Simulation summary

As4 K4 Ra2 Sn1 in Cc
functional: r2SCAN+rVV10
formation energy: -0.8 eV/atom

Al1 Cu1 Na2 P2 in P-4m2
functional: r2SCAN
formation energy: -0.6 eV/atom

B6 Er1 Ta2 in P6/mmm
functional: PBE
formation energy: -0.7 eV/atom

Co4 P3 Th1 in P4/mmm
functional: PBE
formation energy: -0.8 eV/atom

Cr2 O8 Pb1 Rb2 in R-3m
functional: r2SCAN+rVV10
formation energy: -2.0 eV/atom

NaBiV2O6 in P4mm
functional: r2SCAN+rVV10
formation energy: -2.3 eV/atom

Bi2 I1 Li1 O6 in R3
functional: r2SCAN+rVV10
formation energy: -1.1 eV/atom

Ba2CoNbO6 in C2/c
functional: r2SCAN+U
formation energy: -2.8 eV/atom

P2 S6 Zr1 in P4_2/m
functional: r2SCAN
formation energy: -0.8 eV/atom

CoVCl4 in Cmcm
functional: r2SCAN+rVV10
formation energy: -1.4 eV/atom

B2 Rh5 Sc2 Zn1 in P4/mmm
functional: r2SCAN
formation energy: -0.7 eV/atom

Lu1 Mn1 Pt1 in P-62m
functional: r2SCAN
formation energy: -0.9 eV/atom

La3OsIr2Ga3 in P-62m
functional: r2SCAN
formation energy: -0.7 eV/atom

Cu1 Zn3 Zr2 in P6/mmm
functional: PBE
formation energy: -0.3 eV/atom

Eu1 H2 O2 in P-3m1
functional: r2SCAN+rVV10
formation energy: -1.9 eV/atom

LuOs2B2 in Fddd
functional: r2SCAN
formation energy: -0.5 eV/atom

F1 Mn1 Ni1 O4 P1 in C2/c
functional: PBE+U
formation energy: -2.3 eV/atom

Cu1 La1 P2 Zn1 in P3m1
functional: PBE
formation energy: -0.8 eV/atom

Ba1 In1 Te3 Tl3 in Fmm2
functional: r2SCAN+rVV10
formation energy: -0.7 eV/atom

Be4 Ge1 Rh1 in F-43m
functional: r2SCAN
formation energy: -0.2 eV/atom

Pb2Cu5O8 in Imm2
functional: r2SCAN
formation energy: -0.8 eV/atom

Te6ICl2 in C2/m
functional: r2SCAN+rVV10
formation energy: -0.2 eV/atom

Br3 Co1 Cs1 in P6_3/mmc
functional: PBE
formation energy: -0.9 eV/atom

La2CoSn4 in P-1, no spin
functional: r2SCAN
formation energy: -0.6 eV/atom